DFT results

1. hexagonal GaN (No. 186), neutral native N interstitial, +3.6% biaxial strain in the (0001) plane, 36-atom supercell: DFT-PBE theoretical widest gap near the Fermi level 0.352 eV, theoretical gap between filled and empty levels 0.352 eV [measured: undoped GaN (P63mc): band gap = 3.39 eV (300 K)]
2. rhombohedral Al$_2$GaInO$_6$ (No. 146), neutral Ga vacancy, 40 atoms per supercell: DFT-PBEsol theoretical widest gap near the Fermi level 2.881 eV, theoretical gap between filled and empty levels 0.000 eV
3. (10-10)-oriented hexagonal Pd$_2$Ge surface, 5.8 Å slab: rev-vdW-DF2 work function 4.85 eV
4. tetragonal GaInCu$_2$S$_4$ (No. 82), Pb incorporated on the Cu sublattice (site 1 of 2), site fraction 1/8: DFT-PBE substitution energy 1.79 eV
5. orthorhombic NiGe (No. 62): DFT (LDA) (remark: doubtful: it includes the strain energy of another functional's geometry) formation energy -0.36 eV per atom
6. rhombohedral GaInSeTe (No. 160), 2D sheet, layer count 2: DFT (r2SCAN) hole mass (harmonic mean over directions) 2.593 m_e
7. (110)-oriented tetragonal Pb$_3$S$_2$Se surface (No. 139), 6.0 Å slab: LAK ionization potential 4.42 eV
8. NaLiTi4O8 (F-43m): DFT-PBE density of states within about 0.4 eV of the Fermi level 0.350 states/eV per atom, energy of mixing from LiTi2O4 and NaTi2O4 in the I41/amd structure 7.654 meV/atom